compound & case & method & remark & result \\
\hline
amorphous Ga2O3 & reaction Ga-O + HBr → Ga-Br + H-O of one molecule with one Ga-O bond, at one 1.79 Å bond picked for a low transition state and for a low product, with the attacked Ga bonded to 4 O, and the leaving O to 2 Ga at an angle of 103° to the bond & r2SCAN+rVV10 & this method missed its lab check on reaction energies; a learned potential made the glass; other bonds change too; the search is unsure in glasses with a metal; the molecule falls apart with no barrier; the attacked bond doesn't fully break & free energy change of the reaction at 25 °C with every gaseous species at 1 bar -1.07 eV; free energy change of the reaction at 400 °C with every gaseous species at 1 bar -0.49 eV; free energy change of the reaction at 900 °C with every gaseous species at 1 bar 0.26 eV \\
amorphous Hf$_{2}$Si$_{2}$O$_{5}$N$_{2}$ network & reaction Hf-O + H2 → Hf-H + H-O of one molecule with one Hf-O bond, single typical site: bond length 2.17 Å, Hf under attack with 6 O and 1 N neighbors, departing O with 1 Si and 2 Hf neighbors at 98° and 121° to the bond & r2SCAN+rVV10 & this method missed its lab check on reaction energies; a learned potential made the glass; other bonds change too; the search is unsure in glasses with a metal; the attacked bond doesn't fully break & free energy change of the reaction at 25 °C with every gaseous species at 1 bar 2.31 eV; free energy change of the reaction at 400 °C with every gaseous species at 1 bar 2.82 eV; free energy change of the reaction at 900 °C with every gaseous species at 1 bar 3.51 eV \\
amorphous SiO2 with one OH group to six Si (modelled as Si36O75H6) & reaction Si-OH + CH3OH → Si-OCH3 + H2O of one molecule with one Si-OH bond, at one 1.61 Å bond picked as typical, with the attacked Si bonded to 4 O, and the leaving O to 1 H and 1 Si at an angle of 127° to the bond & r2SCAN+rVV10 & this method missed its lab check on reaction energies; the glass is a bond-switching model & G(products) − G(reactants) at 25 °C with the by-product in the gas phase and each gas at 1 bar 0.25 eV; G(products) − G(reactants) at 400 °C with the by-product in the gas phase and each gas at 1 bar 0.32 eV; G(products) − G(reactants) at 900 °C with the by-product in the gas phase and each gas at 1 bar 0.42 eV \\
amorphous Si$_{40}$O$_{70}$ (SiOₓ, x = 1.75) & reaction Si-Si + HCl → Si-Cl + H-Si of one molecule with one Si-Si bond, one 2.35 Å bond screened for low saddle-point energy, nearest neighbours 3 O plus 1 Si for the attacked Si and 3 O plus 1 Si for the leaving Si, whose remaining bonds lie 105°, 112° and 116° from this one & r2SCAN+rVV10 & this method missed its lab check on reaction energies; the glass is a bond-switching model & free energy change of the reaction at 25 °C with every gaseous species at 1 bar 0.11 eV; free energy change of the reaction at 400 °C with every gaseous species at 1 bar 0.71 eV; free energy change of the reaction at 900 °C with every gaseous species at 1 bar 1.49 eV \\
amorphous LaAlO$_{3}$ network & reaction Al-O + HCl → Al-Cl + H-O of one molecule with one Al-O bond, local environment of one typical 1.73 Å bond: 4 O around the attacked Al, 2 Al and 2 La around the departing O, with angles of 84°, 118° and 131° to the bond at the latter & r2SCAN+rVV10 & this method missed its lab check on reaction energies; a learned potential made the glass; other bonds change too; the search is unsure in glasses with a metal; the molecule falls apart with no barrier; the attacked bond doesn't fully break; includes a lasting rearrangement of the glass & free energy change of the reaction at 25 °C with every gaseous species at 1 bar 1.27 eV; free energy change of the reaction at 400 °C with every gaseous species at 1 bar 1.87 eV; free energy change of the reaction at 900 °C with every gaseous species at 1 bar 2.66 eV \\
amorphous HfSiO$_{4}$ network & reaction Si-O + NH3 → Si-NH2 + H-O of one molecule with one Si-O bond, for cleavage of one typical 1.59 Å bond between the Si under attack (bound to 4 O) and the departing O (bound to 1 Si and 1 Hf, bond angle 157°) & r2SCAN+rVV10 & this method missed its lab check on reaction energies; a learned potential made the glass; other bonds change too; the search is unsure in glasses with a metal; the attacked bond doesn't fully break & free energy change of the reaction at 25 °C with every gaseous species at 1 bar 0.95 eV; free energy change of the reaction at 400 °C with every gaseous species at 1 bar 1.56 eV; free energy change of the reaction at 900 °C with every gaseous species at 1 bar 2.32 eV \\
amorphous MgSiO3 & reaction Mg-O + NH3 → Mg-NH2 + H-O of one molecule with one Mg-O bond, at one 2.09 Å bond picked as typical, with the attacked Mg bonded to 5 O, and the leaving O to 1 Si and 3 Mg at angles of 91°, 95° and 104° to the bond & r2SCAN+rVV10 & this method missed its lab check on reaction energies; a learned potential made the glass; other bonds change too; the search is unsure in glasses with a metal & free energy change of the reaction at 25 °C with every gaseous species at 1 bar 2.75 eV; free energy change of the reaction at 400 °C with every gaseous species at 1 bar 3.40 eV; free energy change of the reaction at 900 °C with every gaseous species at 1 bar 4.22 eV \\
amorphous Al2SiO5 & reaction Si-O + H2 → Si-H + H-O of one molecule with one Si-O bond, at one 1.62 Å bond picked as typical, with the attacked Si bonded to 5 O, and the leaving O to 1 Si and 2 Al at angles of 93° and 132° to the bond & r2SCAN+rVV10 & this method missed its lab check on reaction energies; a learned potential made the glass; other bonds change too; the search is unsure in glasses with a metal; the attacked bond doesn't fully break & free energy change of the reaction at 25 °C with every gaseous species at 1 bar 2.21 eV; free energy change of the reaction at 400 °C with every gaseous species at 1 bar 2.72 eV; free energy change of the reaction at 900 °C with every gaseous species at 1 bar 3.41 eV \\